DFT results

With AM05, we obtain for SnSi3 (space group P-4m2) a bulk modulus of 74 GPa.

Calculations on GeBiSb3Te7 (space group P3m1) with rev-vdW-DF2 yield a lattice constant a of 4.325 Å, a lattice constant c of 23.74 Å, a density of 6.650 g/cm³, a mean distance to the nearest neighbour of 3.044 Å, a shortest distance from Te to its first shell of neighbours of 3.004 Å and a longest distance from Te to its first shell of neighbours of 3.266 Å.

Calculations on Li2LaIn (space group Fm-3m) with r2SCAN yield a density of states within about 0.2 eV of the Fermi level of 0.224 states/eV per atom and a mean Fermi velocity of 4.065 10⁵ m/s.

With rSCAN, we obtain for TaW2Mo (space group P2/m) a density of states within about 0.2 eV of the Fermi level of 0.353 states/eV per atom and a mean Fermi velocity of 7.848 10⁵ m/s.